[r2SCAN on r2SCAN+rVV10 geometries] a free-standing (010) film of 2 cation layers cut from polar orthorhombic (Pca21) HfO2, polar axis c, with 2 × (O replaced by 2 F) on each face per 26 Å² cell (remark: not checked against measurements; the film left that phase as it relaxed, and what it became depends on the search): area-normalized excess energy ΔE/2A (average of both faces, relative to the crystal and free HF and H₂O at 0 K) = -1.594 J m-2, relative energy ΔE with the bulk m-phase (P21/c) and isolated HF and H₂O at 0 K as reference states = -1247.4 meV per cation, reaction energy relative to the bare film per O replaced by 2 F, consuming HF and releasing H₂O (negative if favorable) = -2.915 eV, vacuum-level difference ΔE_vac between the two sides (absolute value) = 0.00 eV